{"formula": "amorphous InGaZnO4 of low density (5.53 g/cm³)", "case": "O atom (bonded to 3 In; 3.24 Å from the defect) at an O vacancy holding one H (charge -1; as H on metal; the missing O was bonded to 1 In and 2 Zn; nearest metals Zn at 1.2 Å, In at 1.9 Å, Zn at 2.1 Å, Ga at 3.1 Å and Zn at 3.7 Å)", "xc": "r2SCAN", "remark": "such values missed their lab check; a learned potential made the glass; metals trap two of the electrons, and in HSE06 such forms are almost never as stable as charge +1; includes a lasting rearrangement of the glass", "quadrupole coupling C_Q of ¹⁷O [MHz]": 2.66, "field-gradient asymmetry η": 0.77}